Simulation summary

Compound; Space group; Theory; Remark; Photon energy at which the direct absorption coefficient reaches 1 μm⁻¹ [eV]; Theoretical absorption onset relative to the band gap [eV]; Photon energy at which the direct absorption coefficient reaches 10 μm⁻¹ [eV]; α_dir(589 nm) [per μm]; Maximum theoretical PV efficiency for a 0.5-micrometer-thick absorber (direct absorption only) [%]
KCeSe2; R-3m; r2SCAN+rVV10 shifted to the HSE06 gap; -; 3.14; 0.20; 5.15; 0.00; 2.3
Na3MoH8; I-42m; r2SCAN shifted to the HSE06 gap; -; 3.15; 0.17; 3.16; 0.00; 1.0
copper(II) tantalate (CuTa2O6); C2/m; r2SCAN shifted to the HSE06 gap; -; 3.93; 0.21; 4.35; 0.00; 0.2
Na2SrSn3O8; R3m; r2SCAN shifted to the HSE06 gap; -; 4.07; 0.52; 5.11; 0.00; 0.2
K2ThBr2Cl4; I4/mmm; r2SCAN+rVV10 shifted to the HSE06 gap; -; 6.09; 0.33; 6.15; 0.00; 0.0
Sr(O2)Br2; C2/m; r2SCAN+rVV10 shifted to the HSE06 gap; -; 4.70; 0.01; 7.60; 0.00; 0.0
C10H11NO2S; P-1; r2SCAN+rVV10 shifted to the HSE06 gap; -; 4.57; 0.04; 4.69; 0.00; 0.0
AgBiF4; I4_1/amd; r2SCAN shifted to the HSE06 gap; -; 4.89; 0.11; 5.32; 0.00; 0.0
Ca3Ti2O7; I4/mmm; r2SCAN shifted to the HSE06 gap; -; 4.34; 0.94; 4.56; 0.00; 0.0
alpha′-calcium borohydride; -; r2SCAN shifted to the HSE06 gap; -; 6.92; 0.29; 7.04; 0.00; 0.0
Rb2TlMg2Br7; I4/mmm; r2SCAN+rVV10 shifted to the HSE06 gap; -; 5.04; 0.48; 5.41; 0.00; 0.0
CeUO5; C2/c; r2SCAN shifted to the HSE06 gap; -; 3.61; 0.45; 3.82; 0.00; 0.9
TmNi2SbO6; R3; r2SCAN+U shifted to the HSE06 gap; 4f levels left out; 4.73; 0.50; 5.02; 0.00; 0.0
Zn2InAsO6; C2/c; r2SCAN shifted to the HSE06 gap; -; 3.41; 0.18; 4.35; 0.00; 1.6
magnesium borohydride (Mg(BH4)2); F222; r2SCAN shifted to the HSE06 gap; -; 8.14; 0.40; 8.46; 0.00; 0.0
Rb4NaI5; R-3m; r2SCAN+rVV10 shifted to the HSE06 gap; -; 4.81; 0.04; 5.69; 0.00; 0.0
K2H2Po; C2/c; r2SCAN+rVV10 shifted to the HSE06 gap; -; 3.68; 0.03; 3.76; 0.00; 0.6
KCmS2; R-3m; r2SCAN+rVV10 shifted to the HSE06 gap; -; 3.14; 0.05; 3.55; 0.00; 3.2
Ruddlesden-Popper Ba2ZrO4; I4/mmm; r2SCAN shifted to the HSE06 gap; -; 5.17; 0.57; 5.62; 0.00; 0.0
C7H5Br2NS; P2_1/c; r2SCAN+rVV10 shifted to the HSE06 gap; -; 3.92; 0.11; 4.22; 0.00; 0.1
C10H18Cu3N4O16P4; P-1; r2SCAN+rVV10 shifted to the HSE06 gap; -; 3.82; 0.09; 3.87; 0.00; 0.2
Ca4Ta2O9; P6_3/m; r2SCAN shifted to the HSE06 gap; -; 6.35; 0.19; 6.58; 0.00; 0.0
Na2LiTlBr4; Cmcm; r2SCAN+rVV10 shifted to the HSE06 gap; -; 5.03; 0.08; 5.19; 0.00; 0.0
CsLi2Br2Cl; Cmcm; r2SCAN+rVV10 shifted to the HSE06 gap; -; 6.17; 0.12; 6.87; 0.00; 0.0